CsInO2(11-20) slab (P63/mmc), 6.8 Å slab
functional: DFT (PBEsol)
EA: 2.08 eV

CdHg4ZnSe6 (Cm), (010) surface, 12.8 Å film
functional: PBE+D3(BJ)
EA: 4.69 eV

Cu4OSe(110) slab (P-43m), 6.6 Å slab
functional: DFT (PBEsol)
EA: 4.61 eV

ordered Sn0.5Ge0.5S2 (I41/a), two-dimensional crystal, 2 monolayers
functional: DFT (r2SCAN)
EA: 4.50 eV

ordered PtPdSe2Te0.5S1.5, two-dimensional crystal
functional: DFT (PBE)
remark: doubtful
EA: 4.13 eV

MnBiSbTe4 (R3m), two-dimensional crystal, 2 monolayers
functional: DFT (LDA)
remark: doubtful
EA: 4.19 eV

WSeS (P-3m1), two-dimensional crystal, 5 monolayers
functional: LAK
remark: doubtful
EA: 3.53 eV

ordered MoSe0.5STe0.5, two-dimensional crystal
functional: PBE0@PBE
remark: doubtful
EA: 2.98 eV

InTe (C2/m), (010) surface, 4.4 Å film
functional: PBE+D3(BJ)
EA: 4.28 eV

ordered Al0.75In0.25As0.25Sb0.75(11-20) slab (R3m), 8.7 Å slab
functional: DFT (PBEsol)
EA: 4.19 eV

Mo2SeSTe2, sheet
functional: PBE0@PBE
remark: doubtful
EA: 3.78 eV

CaMgGe(110) slab (F-43m), 9.6 Å slab
functional: WC
EA: 2.39 eV

AlTaO4 (C2/m), (110) surface, 10.9 Å film
functional: DFT (LDA)
EA: 3.64 eV

alpha-PbO (P4/nmm), sheet, 3 layers
functional: PBE0@PBE
EA: 2.05 eV

PbBr2 (P63mc), two-dimensional crystal, 1L nanosheet
functional: DFT (LDA)
EA: 4.64 eV

Ge5Si(100) slab (I-4m2), 8.1 Å thick hydrogen-passivated film
functional: DFT (PBE)
EA: 3.49 eV

MgTiO3, two-dimensional crystal
functional: DFT (r2SCAN)
EA: 1.44 eV

wurtzite MgTe(10-10) slab (P63mc), 11.9 Å slab
functional: DFT (PBEsol)
EA: 3.45 eV

GaSb(110) slab, 12.8 Å slab
functional: DFT (PBE)
EA: 3.90 eV
experimental value: electron affinity = 4.06 eV (single crystal, (110) face, photoelectric threshold minus gap)

ordered GaTe0.5Se0.5 (P63mc), two-dimensional crystal, 1L nanosheet
functional: r²SCAN+D3(BJ)
remark: doubtful
EA: 3.64 eV

Sb2S3 (Pnma), two-dimensional crystal, 2 monolayers
functional: HSE06@PBE
EA: 3.93 eV

BiSbSTe2 (R3m), two-dimensional crystal, 1L nanosheet
functional: HSE03
remark: doubtful
EA: 4.78 eV

BiSbSeTe2, two-dimensional crystal
functional: DFT (r2SCAN)
remark: doubtful
EA: 4.45 eV

rhombohedral Sb2Se3, two-dimensional crystal, 1L nanosheet
functional: PBE+D3(BJ)
EA: 4.80 eV
experimental value: Sb2Se3 (Pnma): electron affinity = 4.15 eV